r2SCAN predicts that EuTb2S4 [I-42d] has a formation enthalpy of -2.4 eV per atom.

G₀W₀@r²SCAN (with r²SCAN's spin-orbit coupling added) gives HgGa2Se3 [Pmma] a computed G0W0+SOC direct band gap of 1.24 eV and a lowest direct bandgap relative to the fundamental bandgap (one-shot GW with spin-orbit interaction) of 0.23 eV.

TASK gives wurtsalt ZnZrN2 a computed min. direct gap minus Eg (TASK mGGA) of 0.65 eV.

r²SCAN+U gives brownmillerite (tetracalcium aluminoferrite) a net magnetic moment μ of 0.0 μ_B/atom.